- amorphous GaZnO_x (Ga/Zn = 1/2), Ga atom (neighbours O at 1.89, 1.91, 1.95, 1.98 and 1.99 Å; nearest metal Zn at 2.76 Å; 4.26 Å from the defect) at an O vacancy holding one H (charge 0; as H on metal; the missing O was bonded to 1 Ga and 3 Zn; nearest metals Ga at 2.0 Å, Zn at 2.0 Å, Zn at 2.3 Å, Zn at 2.4 Å and Ga at 3.6 Å): HSE06 on r2SCAN geometries (remark: a learned potential made the glass; this form is never the stable one in HSE06) net s spin on the atom (in its PAW sphere) 0.002 electrons, net p spin on the atom (in its PAW sphere) 0.001 electrons, net d spin on the atom (in its PAW sphere) 0.001 electrons